Computed values

At the DFT (PBEsol) level, TiNbCo₄ (space group F-43m, #216) shows a DOS near EF (about ±0.2 eV) of 1.511 states/eV per atom.

According to DFT-LDA, ordered W₀.₅Mo₀.₅Se₂ (space group Cmm2, #35) (remark: doubtful: it includes the strain energy of another functional's geometry) has an E_f of -0.7 eV per atom.

According to r2SCAN+rVV10, TiMo₃S₂Se₄Te₂ (space group P3m1, #156) has a net spin moment of 0.1 μB per atom.

According to DFT (PBEsol), V₂Fe (space group I4/mmm, #139) has a net spin moment of 0.1 μB per atom.

According to HSE06+D3, Xe (space group Im-3m) has an average volume per atom of 73 Å3/atom.

At the HSE06 hybrid DFT level, BaLi₄Sb₂ (space group R-3m, #166) shows a computed bandgap energy of 1.0 eV.

According to r2SCAN meta-GGA, Pb₃SnSe₄ (space group Cmmm, #65) has a θD from the mean sound velocity of 214.9 K.

According to SevenNet-0 (machine-learned potential), ZrMoWO₈ (space group Cm, #8) (-1.5% uniaxial deformation along [010]) has a strain energy of 0.830 meV/atom and a tension-positive uniaxial stress of -0.969 GPa.

At the r2SCAN-L level, TiMoAuAl₅ (space group Pmm2, #25) shows an E_f of -0.4 eV per atom.

At the HSE06 hybrid DFT level, MgP₄O₈ (space group P-1, #2) shows an E_f of -1.5 eV per atom.

At the MACE-MPA-0 (machine-learned potential) level, CaCuPH (space group P63mc) shows a Hill-averaged shear modulus GH of 32.28 GPa, an E_VRH of 83.53 GPa, a single-crystal elastic constant C11 of 114.3 GPa, a single-crystal elastic constant C12 of 61.17 GPa, a single-crystal elastic constant C13 of 35.08 GPa and a single-crystal elastic constant C33 of 118.1 GPa.

At the r2SCAN meta-GGA level, TiWCN (space group R3m) shows an average volume per atom of 10 Å3/atom.

According to DFT-LDA, HfClI₃ (space group P6₃mc, #186) has an average volume per atom of 40 Å3/atom.

At the PBEsol+DMFT level, HfMn₂Ni₉ (space group I4/mmm, #139) (ordered I4/mmm structure with 67% unlike-atom pairs) shows a highest long-lived on-site d-electron moment in the paramagnetic (PM) phase of 3.511 μB and a max. d-shell μ_inst of 3.678 μB.

According to DFT (PBEsol), Cu₂ZnSnS₄ (copper zinc tin sulphide) (space group Pmc2₁, #26) has a relative energy vs. Pmn21 ordering of 35.55 meV/atom.

According to r2SCAN meta-GGA, CoNiAl₆ (space group R3m, #160) has a net spin moment of 0.2 μB per atom.